DFT results

| Formula | System | Functional | Remark | log10 of the net turnover frequency in s⁻¹ at 250 °C, neglecting competing reactions | log10 of the net turnover frequency in s⁻¹ at 400 °C, neglecting competing reactions | log10 of the net turnover frequency in s⁻¹ at 550 °C, neglecting competing reactions |
|---|---|---|---|---|---|---|
| a-SiO2 with a surface OH coverage of 4.1 per nm² | reaction O-H* + MoF6 → O-MoF5* + HF at a full inhibitor layer of (dimethylamino)trimethylsilane (bound by SiMe3(NMe2) + H* → SiC3H9* + C2H7N; 2.8 per nm²), less one molecule per cell,, 1.45 nm² cell, gas at 10 Pa | transition-state theory on HSE06-D3(BJ)//r2SCAN+rVV10 | not checked against measurements; one patch of a glass that a learned potential made; the slab has a lower form; with estimated vibrations | -7.0 | -5.5 | -4.5 |